AlCpCl adsorbed on Al/Sc-terminated Al3Sc(111) was studied in rev-vdW-DF2 (remark: some starts fell apart, so it may be short-lived), where its shortest bond from adsorbate Al to surface Al equals 2.57 Å, its shortest Al–Sc bond length between adsorbate and surface equals 2.98 Å, its shortest C–Sc bond length between adsorbate and surface equals 2.74 Å, its shortest Cl–Sc bond length between adsorbate and surface equals 2.68 Å, its largest C-C bond length inside the adsorbate equals 1.47 Å and its d_Al–C of the adsorbed species equals 2.07 Å.

Within rev-vdW-DF2, Al(N(CH₃)₂)3Cl adsorbed on the Al-terminated RuAl(100) surface is found to have a shortest bond from adsorbate Al to surface Al of 3.00 Å, a shortest N–Al bond length between adsorbate and surface of 2.07 Å, a d_max(Al-N) within the adsorbate of 1.99 Å, a d_max(C-N) within the adsorbate of 1.49 Å and a d_Al–Cl of the adsorbed species of 2.20 Å.

Within rev-vdW-DF2, Al(Me-amd)(CH3) adsorbed on Al-terminated θ-CuAl2(001) (Me-amd: N,N'-dimethylacetamidinate) is found to have a shortest bond from adsorbate Al to surface Al of 2.61 Å, a shortest N–Al bond length between adsorbate and surface of 1.97 Å, a shortest C–Al bond length between adsorbate and surface of 2.11 Å, a d_Al–C of the adsorbed species of 1.97 Å, a d_Al–N of the adsorbed species of 1.98 Å and a d_max(C-N) within the adsorbate of 1.54 Å.

Al(C2H5)2Cp adsorbed on Al-terminated Al3Ta(110) was studied in rev-vdW-DF2 (remark: some starts fell apart, so it may be short-lived), where its shortest bond from adsorbate Al to surface Al equals 2.79 Å, its shortest C–Al bond length between adsorbate and surface equals 2.53 Å, its d_max(Al-C) within the adsorbate equals 2.15 Å and its largest C-C bond length inside the adsorbate equals 1.54 Å.